pseudobrookite-type iron dititanate, temperature: 300, mass of: Ti, mass: 157.2 by Boltzmann equation in r2SCAN+U, with Ti's mass set to 157.2 (remark: without scattering by spins) => mean lattice thermal conductivity at 300 K by the Boltzmann equation in r2SCAN+U, with one element's mass changed 6.89 W/(m K), lattice thermal conductivity in its best direction at 300 K by the Boltzmann equation in r2SCAN+U, with one element's mass changed 8.21 W/(m K), lattice thermal conductivity in its worst direction at 300 K by the Boltzmann equation in r2SCAN+U, with one element's mass changed 5.95 W/(m K), ratio of the best direction's lattice thermal conductivity to the worst's at 300 K by the Boltzmann equation in r2SCAN+U, with one element's mass changed 1.38, mean lattice thermal conductivity with one isotope of each element at 300 K by the Boltzmann equation in r2SCAN+U, with one element's mass changed 6.93 W/(m K), lattice thermal conductivity along a at 300 K by the Boltzmann equation in r2SCAN+U, with one element's mass changed 8.21 W/(m K)
Cr$_2$TeO$_6$ (space group P4$_2$/mnm, tetragonal), temperature: 300, mass of: Te, mass: 52.0 by Boltzmann equation in r2SCAN+U, with Te's mass set to 52 (remark: without scattering by spins) => mean lattice thermal conductivity at 300 K by the Boltzmann equation in r2SCAN+U, with one element's mass changed 50.90 W/(m K), lattice thermal conductivity in its best direction at 300 K by the Boltzmann equation in r2SCAN+U, with one element's mass changed 64.24 W/(m K), lattice thermal conductivity in its worst direction at 300 K by the Boltzmann equation in r2SCAN+U, with one element's mass changed 44.23 W/(m K), ratio of the best direction's lattice thermal conductivity to the worst's at 300 K by the Boltzmann equation in r2SCAN+U, with one element's mass changed 1.45, mean lattice thermal conductivity with one isotope of each element at 300 K by the Boltzmann equation in r2SCAN+U, with one element's mass changed 52.07 W/(m K), lattice thermal conductivity along a at 300 K by the Boltzmann equation in r2SCAN+U, with one element's mass changed 44.23 W/(m K)
Ni$_4$TiGeO$_8$ (space group F$\bar{4}$3m, cubic), temperature: 300, mass of: Ti, mass: 72.6 by Boltzmann equation in r2SCAN+U, with Ti's mass set to 72.6 (remark: without scattering by spins) => mean lattice thermal conductivity at 300 K by the Boltzmann equation in r2SCAN+U, with one element's mass changed 26.45 W/(m K), lattice thermal conductivity in its best direction at 300 K by the Boltzmann equation in r2SCAN+U, with one element's mass changed 26.45 W/(m K), lattice thermal conductivity in its worst direction at 300 K by the Boltzmann equation in r2SCAN+U, with one element's mass changed 26.45 W/(m K), ratio of the best direction's lattice thermal conductivity to the worst's at 300 K by the Boltzmann equation in r2SCAN+U, with one element's mass changed 1.00, mean lattice thermal conductivity with one isotope of each element at 300 K by the Boltzmann equation in r2SCAN+U, with one element's mass changed 27.01 W/(m K), lattice thermal conductivity along a at 300 K by the Boltzmann equation in r2SCAN+U, with one element's mass changed 26.45 W/(m K)
NiFe2O4 (space group P4122), temperature: 300, mass of: Ni, mass: 180.0 by Boltzmann equation in r2SCAN+U, with Ni's mass set to 180 (remark: without scattering by spins) => mean lattice thermal conductivity at 300 K by the Boltzmann equation in r2SCAN+U, with one element's mass changed 17.38 W/(m K), lattice thermal conductivity in its best direction at 300 K by the Boltzmann equation in r2SCAN+U, with one element's mass changed 17.97 W/(m K), lattice thermal conductivity in its worst direction at 300 K by the Boltzmann equation in r2SCAN+U, with one element's mass changed 17.08 W/(m K), ratio of the best direction's lattice thermal conductivity to the worst's at 300 K by the Boltzmann equation in r2SCAN+U, with one element's mass changed 1.05, mean lattice thermal conductivity with one isotope of each element at 300 K by the Boltzmann equation in r2SCAN+U, with one element's mass changed 17.78 W/(m K), lattice thermal conductivity along a at 300 K by the Boltzmann equation in r2SCAN+U, with one element's mass changed 17.08 W/(m K)